With LDA, we obtain for HfTa<sub>3</sub>Si<sub>4</sub> [Pmmn, #59] (remark: doubtful: it includes the strain energy of another functional's geometry) a formation energy per atom of -0.35 eV/atom.
With rev-vdW-DF2, we obtain for Ga<sub>4</sub>Al<sub>4</sub>NP<sub>7</sub> [Cm, #8] (remark: doubtful: the gap is so narrow that the bands may be inverted) a conduction-band effective mass of 0.15 m_0.
With PBE, we obtain for CsLaMoO<sub>5</sub> [P4/nmm, #129] (external pressure of 9 GPa) a conduction-band effective mass of 4.45 m_0.
Calculations on VTaSi<sub>2</sub> [Pmmm, #47] with SCAN yield a formation energy per atom of -0.23 eV/atom.